Simulation summary

MnCoSi4 in P4/mmm, on the lattice of MnOsSi4 / TASK / density of states within about 0.2 eV of the Fermi level: 0.594 states/eV per atom